DFT results

r²SCAN run on BeNH (P4/nmm, No. 129) finished: volume = 7 Å³/atom